Simulation summary

LaMn2AlGaSi (P4mm, #99) was studied in MS-PBEl (remark: doubtful: it relaxed to a cell whose proportions differ from the given one's by over 8%), where its density of states within about 0.2 eV of the Fermi level equals 0.444 states/eV per atom, its spin polarisation near the Fermi level equals 9.45 % and its largest spin moment on one atom equals 3.052 μB.
Within hybrid DFT (HSE06), BaSr3Co2Pd2N2 (Fmmm) (-0.5% biaxial strain in the (010) plane) is found to have a density of states within about 0.2 eV of the Fermi level of 0.320 states/eV per atom, an energy relative to the unstrained cell of 0.662 meV/atom and a mean in-plane stress, positive in tension of -1.021 GPa.
AgZr2Al (P4/mmm, #123) (on the lattice of MgZr2Al) was studied in LDA (VWN), where its density of states within about 0.2 eV of the Fermi level equals 0.958 states/eV per atom and its mean Fermi velocity equals 3.671 10⁵ m/s.
MoTa2NbC4 (Pmmm, #47) was studied in SG4, where its density of states within about 0.2 eV of the Fermi level equals 0.392 states/eV per atom.
CaPd2Sn (R-3m, #166) was studied in MVS, where its density of states within about 0.2 eV of the Fermi level equals 0.481 states/eV per atom and its mean Fermi velocity equals 7.446 10⁵ m/s.
Within DFT (r2SCAN), Pb2TiNbO6 (P4/mmm) (-1% biaxial strain in the (001) plane) is found to have a density of states within about 0.2 eV of the Fermi level of 0.235 states/eV per atom, an energy relative to the unstrained cell of 3.061 meV/atom and a mean in-plane stress, positive in tension of -3.926 GPa.
Au2In2Sb (P-3m1, #164) (-4.5% uniaxial strain along [11-20], other dimensions held) was studied in MS-B86bl, where its density of states within about 0.2 eV of the Fermi level equals 0.359 states/eV per atom.
alpha-MoB (+1.5% shear strain between [110] and [001]) was studied in DFT (r2SCAN), where its density of states within about 0.2 eV of the Fermi level equals 0.321 states/eV per atom, its energy relative to the unstrained cell equals 1.636 meV/atom and its shear stress equals 3.392 GPa.
Ag3Al (Cmmm, #65) was studied in vdW-DF-cx, where its density of states within about 0.2 eV of the Fermi level equals 0.273 states/eV per atom and its mean Fermi velocity equals 9.856 10⁵ m/s.
Within DFT-PBEsol, Sc2GaP (Cmcm, #63) (+1% biaxial strain in the (001) plane) is found to have a density of states within about 0.2 eV of the Fermi level of 0.495 states/eV per atom, an energy relative to the unstrained cell of 2.003 meV/atom and a mean in-plane stress, positive in tension of 1.565 GPa.
Within DFT (r2SCAN), CaIr2B2 (Fddd) is found to have a density of states within about 0.2 eV of the Fermi level of 0.150 states/eV per atom.
Within DFT-PBEsol, Ga4PN2Sb (P-4m2, #115) is found to have a density of states within about 0.2 eV of the Fermi level of 0.245 states/eV per atom.
LuLaC2 (R-3m, #166) (on the lattice of LuLaO2) was studied in MS0, where its density of states within about 0.2 eV of the Fermi level equals 1.210 states/eV per atom.
Rh2CdHg3 (Cmmm) was studied in DFT (r2SCAN), where its density of states within about 0.2 eV of the Fermi level equals 0.348 states/eV per atom.
LaAu2ZnSi (I-4m2) was studied in DFT (r2SCAN), where its density of states within about 0.2 eV of the Fermi level equals 0.385 states/eV per atom, its Drude plasma energy (mean over directions) equals 4.772 eV, its Drude plasma energy (in the basal plane) equals 5.123 eV, its Drude plasma energy (along c) equals 3.978 eV, its resistivity times mean free path, ρλ (mean over directions) equals 15.58 10⁻¹⁶ Ω m² and its resistivity times mean free path, ρλ (in the basal plane) equals 13.22 10⁻¹⁶ Ω m².
Within SCAN, W2NbSb (P42/mmc, #131) (on the lattice of Ta2NbSb) is found to have a density of states within about 0.2 eV of the Fermi level of 0.582 states/eV per atom.